First-principles data

[optB86b-vdW] ZrP₂Se₆ in R3, no. 146: net moment = 0.0 μB per atom
[r²SCAN] SnMnAs₂ in I4̄2d, no. 122: net moment = 0.0 μB per atom
[r²SCAN] Cu₁₁Ti₁₆P₁₆S₈ in P3̄m1, no. 164: net moment = 0.0 μB per atom
[r²SCAN] Hf₃ZnN₂ in P6₃/mmc, no. 194: net moment = 0.0 μB per atom
[r²SCAN] Al₁₂Ba₈NaSbO₂₄ in Pm3̄m, no. 221: net moment = 0.0 μB per atom
[r²SCAN] Na2Se2O5 in P21/m: net moment = 0.0 μB per atom
[r²SCAN] InAuPd₄ in C2/m, no. 12: net moment = 0.0 μB per atom
[r²SCAN] MgPd2Ga in P63/mmc: net moment = 0.0 μB per atom
[r²SCAN] Ru3O3F8 in C2/c: net moment = 0.0 μB per atom
[r²SCAN] Ti₂Hf₂Na₂O₉ in P3̄c1, no. 165: net moment = 0.0 μB per atom
[r²SCAN] ZrCo₂Ge in P6₃/mmc, no. 194: net moment = 0.0 μB per atom
[r²SCAN] AlSc₂Cu₇Ba₄O₆ in Imm2, no. 44: net moment = 0.0 μB per atom
[HSE06+D3] ZrF2 in P63/mmc: net moment = 0.0 μB per atom
[r²SCAN+rVV10] SnBa₃O in Imma, no. 74: net moment = 0.0 μB per atom
[r²SCAN+rVV10] B₂AsP in Pna2₁, no. 33: net moment = 0.0 μB per atom
[r²SCAN] Cs2HfTa3O9F3 in P-43m: net moment = 0.0 μB per atom
[r²SCAN] Li2HgSnTe4 in I-4: net moment = 0.0 μB per atom
[HSE06] CoScGe in Pnma, no. 62 (remark: the magnetic order is undecided): net moment = 0.0 μB per atom
[r²SCAN+U] V₂O₅ in Fdd2, no. 43: net moment = 0.0 μB per atom
[PBEsol] delta′-Ti₂N in I4₁/amd, no. 141: net moment = 0.0 μB per atom
[r²SCAN+rVV10] BiPd₈S in I4/mmm, no. 139: net moment = 0.0 μB per atom
[r²SCAN] Ba2CdSnO5 in Ima2: net moment = 0.0 μB per atom
[r²SCAN+U] CoBaO₂ in P3₁21, no. 152: net moment = 0.0 μB per atom
[r²SCAN+rVV10] LiMg₂O₂H₂F₃ in P3m1, no. 156: net moment = 0.0 μB per atom
[r²SCANh] Nb₈LiO₁₆ in P1̄, no. 2 (remark: the magnetic order is undecided): net moment = 0.0 μB per atom
[r²SCAN+U+rVV10] CsNi2GeO3(AsO4) in R-3: net moment = 0.0 μB per atom
[r²SCAN] Ni₃LiO₆ in C2/m, no. 12 (remark: the magnetic order is undecided): net moment = 0.0 μB per atom
[r²SCAN] RuNb₁₁Si₂₄ in C222, no. 21: net moment = 0.0 μB per atom
[r²SCAN+rVV10] BiSI in P3̄m1, no. 164: net moment = 0.0 μB per atom
[r²SCAN] Al₄Co₇Te₂ in P4mm, no. 99 (remark: the magnetic order is undecided): net moment = 0.3 μB per atom
[r²SCAN] BiTlGe₂O₆ in P1̄, no. 2: net moment = 0.0 μB per atom
[r²SCAN] Rh₃LiO₆ in C2/m, no. 12 (remark: the magnetic order is undecided): net moment = 0.1 μB per atom